First-principles data

| Formula | Symmetry | Case | Method | Computed band gap [eV] |
|---|---|---|---|---|
| (101)-oriented Ga$_{4}$ScTi$_{2}$ surface | I4/mmm | 8.3-Å-thick slab | r2SCAN | 0.0 |
| (11$\bar{2}$0)-oriented As$_{2}$Cu$_{2}$Y surface | P$\bar{3}$m1 | 4.0-Å-thick slab | r2SCAN+SOC | 0.0 |